{"formula": "the gas-phase reaction Ru(C2H5)Cp(CO)2 + cyclo[CH2SiH2CH2SiH2] → Ru(CH2SiH2CH2SiH2CH2CH3)Cp(CO)2", "case": "second reactant: a molecular model of a carbosilane ring of two Si; surface modeled: a low-k organosilicate", "xc": "PBE0-D3(BJ)//ωB97X-D3(BJ)", "remark": "not checked against measurements; part of the path wasn't followed, so the barrier may be higher", "relative enthalpy ΔH of the singlet TS in step 1 of 2 at 298 K (separated reactants as zero) [kJ/mol]": 213.1}
{"formula": "isolated As⁰–Hg⁰ atom pair", "case": "putative electronic ground state", "xc": "scalar-relativistic r2SCAN", "highest occupied orbital eigenvalue εH at 2.4 Å [eV]": -4.80, "highest occupied orbital eigenvalue εH at 2.6 Å [eV]": -5.03, "highest occupied orbital eigenvalue εH at 2.8 Å [eV]": -5.25}
{"formula": "NCO/Cu(111)", "xc": "rev-vdW-DF2", "d_min(N–Cu), adsorbate N to surface Cu [Å]": 2.04, "intra-adsorbate N–C bond length [Å]": 1.23, "intra-adsorbate C–O bond length [Å]": 1.18}
{"formula": "substitutional Ag at the Al site 2.5 Å below the Al/Sc-terminated Al₃Sc(111) surface", "xc": "rev-vdW-DF2", "Ag height above the topmost atoms of the clean surface [Å]": -2.51, "Δr(Ag) relative to the lattice site [Å]": 0.04, "nearest-neighbor Ag–Al distance [Å]": 2.85, "nearest-neighbor Ag–Sc distance [Å]": 2.93, "partial charge on Ag from Bader analysis [e]": -1.21, "maximum atomic displacement d_max in the host [Å]": 0.13}
{"formula": "reaction Ir(CH2CHCHCH2)(Cp)* + O* → Ir(CH2CHCCH2)(Cp)* + OH* on Ir(111)", "xc": "optB88-vdW//rev-vdW-DF2", "remark": "the same calculation in rev-vdW-DF2 missed its lab check; a lower path, on which other bonds change too, may exist; no saddle was found on the path", "barrier along the proposed path, relative to the separately adsorbed reactants [eV]": 0.51}
{"formula": "NiAl(110) (clean surface)", "case": "surface Al atom (bonded to 6 Ni and 3 Al, and to O and C of the adsorbate; 0.1 Å above the adsorbate-free surface's top heavy atom; one of 2 alike) beside intact adsorbed Mo(CO)6, 1.08 nm⁻² coverage", "xc": "PBEsol ΔSCF on r2SCAN+rVV10 geometries", "remark": "its lab check passed, but had no case like this; its calibration, in a metal, may not carry over; at best metastable, as a reacted form is lower", "Al 2p3/2 binding energy (referenced to the Fermi level, calibrated to one measured line) [eV]": 72.99}
{"formula": "Si₀.₅Ge₀.₅(100) with Si–OH and Ge–H on every dimer, alternating sides along the dimer row", "case": "O atom (in CO2; bonded to C; accepting an H bond from O) of reacted CO2 (inserted into a surface Ge-Si bond), 0.82 nm⁻² coverage", "xc": "r2SCAN+rVV10", "remark": "one random arrangement of the alloy; other products may be lower", "internuclear distance of the oxygen-carbon bond [Å]": 1.21, "accepted H-bond length (H···acceptor, O donor) [Å]": 2.15, "vertical distance above the highest heavy atom of the adsorbate-free surface [Å]": 0.5}
{"formula": "polar orthorhombic (Pca21) ZrO2 with Y on 6.25% of the cation sites and compensating vacancies on 1.56% of the O sites", "case": "(001) film at 0% biaxial strain, one quasi-random Zr30Y2O63 cell, uniform polarization reversal with the polar and spacer layers swapping roles", "xc": "r2SCAN+rVV10", "volume per cation site at the transition state [Å3]": 34.28, "computed band gap (at the transition state) [eV]": 4.03}
{"formula": "one absorbed water molecule (undissociated or split into a hydroxyl pair) in an amorphous oxide with cation ratio In:Ga:Zn = 5:1:3", "case": "at a site beside a void where it rests at charge 0 as two hydroxyls, with O bonded to In at 2.09 Å, In at 2.21 Å, and O bonded to Zn at 2.06 Å, In at 2.16 Å, In at 2.45 Å", "xc": "HSE06 (relaxed in HSE06)", "remark": "a learned potential made the glass; not checked against measurements, and a related check on crystals missed; one site in one model; includes a lasting rearrangement of the glass", "total energy of the two-hydroxyl configuration minus that of the molecular configuration [eV]": -1.10}
{"formula": "Ru(EtCp)2 adsorbed on Al-terminated RuAl(100) precovered with 1.2 (EtCp) per nm²", "case": "1.61 nm² cell", "xc": "r2SCAN+rVV10//rev-vdW-DF2", "remark": "the same calculation in rev-vdW-DF2 missed its lab check on clean surfaces; the search may have missed a lower arrangement of the layer", "adsorption energy (negative values indicate binding) [eV]": -0.73, "weakening of adsorption relative to the clean surface (positive if weaker) [eV]": 0.06}
{"formula": "amorphous W₂N with one added Hf atom", "case": "geometry-optimized from the largest cavities, site average", "xc": "r2SCAN", "remark": "not checked against measurements; a learned potential made the glass", "formation energy with μ_Hf = E(bulk Hf) [eV]": -1.44}
{"formula": "AlN(10-10) surface passivated with one fluorine atom on every top-layer aluminum and one hydrogen atom on every top-layer nitrogen", "case": "etch step *Al + *NH + HCl(g) + H2O(g) → *Al-Cl + *NH-H + H2O(g) (HCl splitting its H-Cl bond over Al and NH, with H2O as the proton's relay), A_cell = 0.93 nm²", "xc": "r2SCAN+rVV10", "barrier ZPE correction (referenced to the adsorbed initial state) [eV]": 0.10, "ZPE(TS) − ZPE(separated reactants) [eV]": 0.21, "ΔZPE for co-adsorption of both molecules prior to reaction [eV]": 0.11, "zero-point vibrational energy (ZPVE) correction to the reaction energy, with reactants and products at infinite separation [eV]": 0.14}
{"formula": "Ni(CH3N(CH3)CH2C(CH3)O) adsorbed on Ni/Si-terminated NiSi(010) (axes b < a < c)", "xc": "optB88-vdW//rev-vdW-DF2", "remark": "the same calculation in rev-vdW-DF2 missed its lab check", "E_f [Ni(s)/CH₄(g)/H₂O(g)/NH₃(g)/H₂(g) references] [eV]": 2.18}
{"formula": "isolated Ru⁰–Pd⁰ atom pair", "case": "lowest-energy state found, classical scattering from the repulsive branch, as a function of c.m. collision energy", "xc": "scalar-relativistic r2SCAN", "remark": "not checked against measurements", "transport cross section at 100 eV [Å²]": 4.64, "transport cross section at 300 eV [Å²]": 3.06, "transport cross section at 1000 eV [Å²]": 1.81, "transport cross section at 3000 eV [Å²]": 0.993}
{"formula": "bare (110) face of tungsten", "case": "(cyclopentadienyl)tris(dimethylamido)hafnium adsorbed on a full inhibitor layer of butanethiol (bound by BuSH → C4H9* + S* + ½ H2; 2.7 per nm²), in-plane cell area 1.48 nm²", "xc": "rev-vdW-DF2//r2SCAN+rVV10", "remark": "not checked against measurements", "non-dissociative adsorption energy (negative if bound) [eV]": -0.81}
{"formula": "the gas-phase dissociative ionization e⁻ + Hf(NMe2)(OH)2 → Hf(NMe2)(OH) + OH⁺ + 2 e⁻", "xc": "PBE0-D3(BJ)//ωB97X-D3(BJ)", "remark": "not checked against measurements", "thermochemical threshold at 0 K [eV]": 18.45}
{"formula": "zinc-blende BP", "sg": "F-43m, no. 216", "case": "Zr replacing B (Zr_B), q = +1, Zr relaxed off-site, no electron–phonon scattering, defect density 1e20 cm⁻³", "xc": "PBEsol (partly with r2SCAN force constants) + T-matrix and Boltzmann transport", "remark": "the same calculation in r2SCAN missed its lab check on dopants that give free carriers; from a small supercell, whose images affect the defect strongly", "κ_lat at 300 K with boundary scattering (L = 20 nm) [W m-1 K-1]": 23.0, "κ_lat at 300 K with boundary scattering (L = 100 nm) [W m-1 K-1]": 44.4, "κ_lat at 300 K with boundary scattering (L = 1000 nm) [W m-1 K-1]": 67.0}
{"formula": "atomic H adsorbed on Al-terminated θ-CuAl2(001)", "xc": "RPBE//rev-vdW-DF2", "remark": "the same calculation in rev-vdW-DF2 missed its lab check", "formation energy referenced to gas-phase H₂ [eV]": -0.03}
{"formula": "Mg in place of one Al atom in the top plane of the Al/Co-terminated CoAl(110) surface", "xc": "RPBE on rescaled rev-vdW-DF2 geometries", "remark": "the same calculation in rev-vdW-DF2 missed its lab check on pure metals", "E_sub (Mg replacing Al, solid Mg and Al as references) [eV]": 0.93, "segregation energy relative to the equivalent site 4.1 Å below the surface (negative if this site is favored) [eV]": -0.55}
{"formula": "complexation reaction [Cu(C₂H₃O₂)(H₂O)] + C₂H₃O₂⁻ → [Cu(C₂H₃O₂)₂]⁻ + H₂O in water", "case": "ligand, in any protonation state: acetate", "xc": "PBE0-D3(BJ)/SMD//B3LYP-D4 with no outer waters", "remark": "the same calculation in ωB97M-V/SMD missed its lab check; the method's mean absolute error on like measurements is 8.8 log units", "log₁₀ K_bind (25 °C)": 5.4}
{"formula": "adsorbed Si₂H₆ on the Si-terminated (011) facet of IrSi (axes chosen so that b < a < c)", "xc": "rev-vdW-DF2", "remark": "some starts fell apart, so it may be short-lived", "d_min(H–Ir), adsorbate H to surface Ir [Å]": 1.95, "longest Si-H bond length in the adsorbate [Å]": 1.55, "r(Si–Si) within the adsorbate [Å]": 2.35}
{"formula": "initially unpassivated aluminum (100) surface with fluorine adsorbed to an areal density of 25.1 atoms/nm²", "case": "1.27 nm² slab cell", "xc": "rev-vdW-DF2//r2SCAN+rVV10", "remark": "a rebuilt layer, which a real surface needn't reach; r2SCAN+rVV10 missed its lab check on level shifts", "E_vac − EF [eV]": 4.69, "work function shift with respect to the unmodified surface [eV]": 0.25}
{"formula": "SiH4 adsorbed on chlorinated α-Al2O3(0001), with 5.1 terminal Cl and 5.1 bridging OH per nm²", "case": "adsorbed without dissociation, 0.73/nm²", "xc": "r2SCAN+rVV10", "remark": "not checked against measurements", "E_ads (negative for stable adsorption) [eV]": -0.19}
{"formula": "an isolated pair of neutral Fe and Tl atoms", "case": "lowest electronic state found, head-on collision, by centre-of-mass energy", "xc": "scalar-relativistic MP2", "remark": "not checked against measurements; lacks spin-orbit coupling, which matters here; less sure, as one determinant describes the pair poorly", "minimum internuclear distance at a collision energy of 3 eV [Å]": 1.937, "minimum internuclear distance at a collision energy of 10 eV [Å]": 1.692, "minimum internuclear distance at a collision energy of 30 eV [Å]": 1.440}
{"formula": "low quartz (SiO₂)", "case": "Cu replacing Si (Cu_Si), spin magnetic moments of 4 and 3 μB in charge states +1 and 0, respectively", "xc": "DD-r2SCAN", "remark": "the same atoms are lower as another defect; the carrier changes its orbital on the way; such barriers missed their lab check, and real ones can be far lower", "Marcus barrier for valence-band hole capture by the 0 charge state [eV]": 0.34}
{"formula": "NaCl-type HfC", "xc": "optB88-vdW//rev-vdW-DF2", "remark": "not checked against measurements", "Gibbs free energy of formation at 200 °C (harmonic approximation) [eV/atom]": -1.028, "Gibbs free energy of formation at 300 °C (harmonic approximation) [eV/atom]": -1.024, "Gibbs free energy of formation at 400 °C (harmonic approximation) [eV/atom]": -1.021}
{"formula": "single Ru interstitial in borosilicate glass containing four B per 15 Si atoms", "case": "charge state +1, EF at midgap, averaged over the lowest-energy site of each cell", "xc": "DD-PBE0 on r2SCAN geometries", "remark": "not checked against measurements; the glass is a bond-switching model", "dissolution energy with respect to a free Ru atom [eV]": -1.82}
{"formula": "short-circuited Ti(0001)/HfO₂(001)/Ti(0001) capacitor with a polar Pca2_1 film", "case": "8 cation planes thick, hcp Ti strained to fit the film, abrupt single-domain model, polarization counted from cubic fluorite, planes counted from the interface that the polarization points away from", "xc": "r2SCAN+rVV10", "remark": "not checked against measurements", "mean net Bader charge on the cations of cation layer 7 [e]": 2.62, "mean net Bader charge on the cations of cation layer 8 [e]": 1.71}
{"formula": "the reaction CHCHCHCC* → CCHCHCC* + H* on Ru(10-11)", "xc": "rev-vdW-DF2", "transition-state C–H bond length for the bond being broken [Å]": 1.54, "magnitude of the TS imaginary frequency with the slab atoms held fixed [cm-1]": 892, "Bader charge on the adsorbate in the transition state (net) [e]": -1.17, "E_ZPE(TS) − E_ZPE(IS) [eV]": -0.16}
{"formula": "free-standing (001) slab of polar orthorhombic (Pca21) ZrO₂ with 6 cation layers", "case": "polar c axis, 27 Å² surface cell with 1 H₂O adsorbed per face and 1 H⁺ moved from the P+ face to the P− face", "xc": "r2SCAN on r2SCAN+rVV10 geometries", "remark": "not checked against measurements", "surface energy (mean of both faces, relative to the crystal and free H2O at 0 K) [J m⁻²]": 0.69, "E_rel w.r.t. monoclinic P21/c bulk and H₂O(g) at 0 K [meV per cation]": 241.3, "energy of the uncleaved crystal above the bulk monoclinic phase (space group P21/c) [meV per cation]": 50.0}
{"formula": "freestanding HfO₂ membrane with (110) faces and 6 cation layers, derived from the tetragonal P42/nmc polymorph", "case": "planes indexed using lattice constants 3.6, 3.6, 5.2 Å, after adsorption of 2 H₂O on each face of the 26 Å² cell", "xc": "HSE06 on r2SCAN+rVV10 geometries", "remark": "the same calculation in r2SCAN+rVV10 missed its lab check; it may have no barrier to the lower form; the bare film was held to its symmetry; only metastable", "E_ads per H₂O on the clean slab (negative if exothermic) [eV]": -1.624}
{"formula": "BH₂N(CH₃)₂/Mo(110)", "xc": "RPBE//rev-vdW-DF2", "remark": "the same calculation in rev-vdW-DF2 missed its lab check on binding energies", "adsorption Gibbs free energy ΔG_ads(T, p) at T = 200 °C and p = 10 Pa, harmonic approximation [eV]": -0.01, "adsorption Gibbs free energy ΔG_ads(T, p) at T = 300 °C and p = 10 Pa, harmonic approximation [eV]": 0.27, "adsorption Gibbs free energy ΔG_ads(T, p) at T = 400 °C and p = 10 Pa, harmonic approximation [eV]": 0.55}